CoMn<sub>3</sub>O<sub>7</sub> in R-3 by PBE+U → net spin moment 0.5 μB/atom
PbGePBr in Pmn2<sub>1</sub>, -1% biaxial strain parallel to (010) by rev-vdW-DF2 → cell length a 3.832 Å, b 11.54 Å, lattice constant c 4.573 Å, crystallographic density D<sub>x</sub> 6.415 g/cm3, ⟨d<sub>NN</sub>⟩ 2.654 Å, shortest center-to-vertex distance in the P coordination polyhedron 2.387 Å
TaNbN2 in P-6, -1.5% uniaxial strain along [0001] by GGA-PBE → cell length a 5.251 Å, lattice constant c 5.750 Å, crystallographic density D<sub>x</sub> 10.95 g/cm3, ⟨d<sub>NN</sub>⟩ 2.087 Å, shortest center-to-vertex distance in the Ta coordination polyhedron 2.046 Å, distance from Ta to its farthest first-shell neighbor 2.159 Å
VMnZn<sub>6</sub> in P4/mmm, -0.8% biaxial strain parallel to (001) by GGA-PBEsol (remark: doubtful) → density of electronic states g(E) within roughly 0.2 eV on either side of the Fermi level 0.411 states/eV per atom, spin polarisation near the Fermi level -0.81 %, maximum spin magnetic moment on a single atom 2.381 Bohr magnetons, E(ε) − E(0) 1.222 meV per atom, mean in-plane stress σ<sub>∥</sub> (positive = tensile) -1.457 GPa